| formula | case | functional | remark | result |
|---|---|---|---|---|
| amorphous InGaZnO_x (In/Ga/Zn molar ratio 5/1/3) | In atom (bonded to 6 O; 2.59 Å from the defect) at interstitial H (charge +1; as a hydroxyl; nearest metals Zn at 2.3 Å, In at 2.6 Å, In at 2.7 Å, In at 2.7 Å and Zn at 3.0 Å) | r2SCAN | such values missed their lab check, which had only other elements; a learned potential made the glass | quadrupole coupling C_Q of ¹¹⁵In 71 MHz; field-gradient asymmetry η 0.41 |
| amorphous InGaZnO4 | In atom (bonded to 6 O; 2.61 Å from the defect) at an O vacancy holding two H (charge +2; as one H on metal and a hydroxyl; the missing O was bonded to 2 Ga and 1 Zn; nearest metals Ga at 2.0 Å, Zn at 2.1 Å, Ga at 2.5 Å, Ga at 3.1 Å and In at 3.4 Å) | HSE06 on r2SCAN geometries | such values missed their lab check, which had only other elements; a learned potential made the glass | quadrupole coupling C_Q of ¹¹⁵In -139 MHz |
| amorphous InGaZnO_x (In/Ga/Zn molar ratio 4/1/1) | In atom (bonded to 5 O at 2.06 to 2.29 Å), undefected host, quenched structure no. 2 | LAK on r2SCAN geometries | such values missed their lab check, which had only other elements; a learned potential made the glass; the sign means little, as η is near 1 | quadrupole coupling C_Q of ¹¹⁵In -129 MHz |
| amorphous InGaZnO_x (In/Ga/Zn molar ratio 3/1/2) | In atom (bonded to 6 O; 3.99 Å from the defect) at an O vacancy holding one H (charge -1; as H on metal; the missing O was bonded to 3 In and 1 Zn; nearest metals Zn at 1.7 Å, In at 2.1 Å, In at 2.4 Å, In at 2.5 Å and In at 3.5 Å) | LAK on r2SCAN geometries | such values missed their lab check, which had only other elements; a learned potential made the glass; it may ionize in a larger cell; metals trap two of the electrons, and in HSE06 such forms are almost never as stable as charge +1 | quadrupole coupling C_Q of ¹¹⁵In 59 MHz |
| amorphous In<sub>2</sub>O<sub>3</sub> | In atom (bonded to 6 O; 2.53 Å from the defect) at an O vacancy holding two H (charge +2; as one H on metal and a hydroxyl; the missing O was bonded to 4 In; nearest metals In at 2.0 Å, In at 2.1 Å, In at 2.7 Å, In at 2.8 Å and In at 3.8 Å) | HSE06 on r2SCAN geometries | such values missed their lab check, which had only other elements; a learned potential made the glass | quadrupole coupling C_Q of ¹¹⁵In 223 MHz |
| amorphous In-Ga-O with In:Ga = 3:1 | In atom (bonded to 6 O at 2.10 to 2.42 Å), undefected host, quenched structure no. 3 | LAK on r2SCAN geometries | such values missed their lab check, which had only other elements; a learned potential made the glass | quadrupole coupling C_Q of ¹¹⁵In 194 MHz |
| amorphous In-Zn-O with In:Zn = 5:1 | In atom (bonded to 5 O; 2.97 Å from the defect) at interstitial H (charge +1; as a hydroxyl; nearest metals In at 2.6 Å, In at 2.7 Å, In at 2.7 Å, In at 2.8 Å and In at 3.0 Å) | LAK on r2SCAN geometries | such values missed their lab check, which had only other elements; a learned potential made the glass | quadrupole coupling C_Q of ¹¹⁵In 206 MHz |
| amorphous InGaZnO_x (In/Ga/Zn molar ratio 10/1/1) | In atom (bonded to 5 O; 2.95 Å from the defect) at interstitial H (charge -1; as H on metal; nearest metals In at 1.8 Å, In at 2.1 Å, In at 2.9 Å, In at 2.9 Å and In at 3.2 Å) | HSE06 on r2SCAN geometries | such values missed their lab check, which had only other elements; a learned potential made the glass; usually not the lowest form at this charge | quadrupole coupling C_Q of ¹¹⁵In 153 MHz |